First-principles data

(101) surface of α-cristobalite SiO2 with 4.9 Q³ silanols/nm², band of the Si-O stretch of OH bonded to Si (mixed with the motion of the slab's own bonds; the lower in wavenumber of 2 such; one mode per cell) at the reacting site after the step O-SiMe3* + ZrCl4 → O-ZrCl3* + SiMe3Cl (earlier: SiMe3(NMe2) binds at O-H and loses NMe2 as HNMe2), 1.6 nm² surface cell
functional: GGA-PBEsol
remark: the product may have lower forms
mean length of the stretching bonds: 1.642 Å